First-principles data

crystal & space group & case & functional & remark & calculated band gap [eV] & experimental value \\
\hline
TlKSe3(1 1 0) surface & Cmc2_1, no. 36 & t_film = 12.0 Å & HISS+SOC & - & 1.79 & - \\
MgZn2Te3 & Cc & (010) surface, 6.6 Å film & r²SCAN & - & 2.22 & - \\
IrLiRb2H6(11-20) surface & P-3m1, no. 164 & t_film = 5.9 Å & HSE & - & 3.39 & - \\
Ge2Si & P-3m1, no. 164 & - & MS1 & - & 0.80 & - \\
In5Ti2 & - & film with its surfaces parallel to the (100) planes, thickness ~10 Å, Zn replacing the outermost In atoms & PBEsol+DMFT & - & 0.00 & - \\
Pd3Cu2Au3 & Amm2 & - & DFT-LDA & - & 0.00 & - \\
SnIn6Ba2(11-20) surface & P-3m1, no. 164 & t_film = 13.5 Å & HSE & - & 0.00 & - \\
Cu2LuSi2(1 0 0) surface & I4/mmm, no. 139 & t_film = 7.7 Å & HSEsol+SOC & - & 0.00 & bulk Cu2LuSi2 (I4/mmm): band gap = 0 eV (a metal, no gap) \\
ReRbKBr6 & F-43m, no. 216 & - & r²SCAN+SOC & not the ground state & 1.24 & - \\
calcium metavanadate (CaV2O6) & C2/c, no. 15 & (0 0 1) surface plane, t_film = 8.3 Å & HISS & - & 5.00 & - \\
In2Ag2Au & Fmm2, no. 42 & - & DFT-LDA & - & 0.00 & - \\
Pb2HgS3 & C2/m & - & GGA-PBEsol & doubtful: the gap is so narrow that the bands may be crossed or inverted & 0.14 & - \\
AlCoNbLi & F-43m, no. 216 & - & evGW0@PBEsol & - & 0.51 & - \\
ZnCo3(11-20) surface & R-3m, no. 166 & t_film = 6.3 Å & HSE & - & 0.00 & - \\
AgIr2Mg3(1 1 0) surface & P4/mmm, no. 123 & t_film = 4.5 Å & r²SCAN+rVV10 & - & 0.00 & - \\
Ni3Cs2S4(1 1 0) surface & Fmmm, no. 69 & t_film = 7.6 Å & HISS & - & 0.72 & - \\
Ba3Au2Ge4 & C2/m & - & TM & - & 0.00 & - \\
Sb2Se2S & - & sheet & HSE06@PBE & - & 1.36 & - \\
BaZrIr & P4/nmm & (100) surface, 7.0 Å film & GGA-PBEsol & - & 0.00 & - \\
Sc3CuAl2 & - & (101) film, about 12 Å thick ({310} on the underlying cubic axes), with In for the outermost Al & HSEsol & - & 0.00 & - \\
In2Rh3Mg & P4/mmm, no. 123 & - & HSE & - & 0.00 & - \\
GaCuAu4(1 0 0) surface & Cmmm, no. 65 & t_film = 8.3 Å & HSE & - & 0.00 & - \\
AgPt5(0 1 0) surface & Cmmm, no. 65 & t_film = 11.8 Å & HSE & - & 0.00 & - \\
ZnV2N(11-20) surface & R-3m, no. 166 & t_film = 8.6 Å & GGA-PBEsol & - & 0.00 & - \\